{"compound": "CsSr2PaS5", "space_group": "Immm", "method": "r2SCAN+rVV10", "effective mass of holes in the b direction [m₀]": 0.55, "effective mass of holes in the c direction [m₀]": 4.1, "hole effective mass along the a axis [m₀]": 14}
{"compound": "orthorhombic NaNiF3 (sodium nickel fluoride)", "space_group": "Pnma", "method": "r2SCAN+U", "effective mass of holes in the b direction [m₀]": 5.8, "hole effective mass along the a axis [m₀]": 6.5, "effective mass of holes in the c direction [m₀]": 7.1}